Simulation summary

DFT (r2SCAN) run on CuAu-ordered CuInS₂ (P4̄m2), uniaxially strained by +2% along [100] finished: E_strained − E_unstrained = 2.152 meV per atom, longitudinal stress in uniaxial tension (+) or compression (−) = 1.624 GPa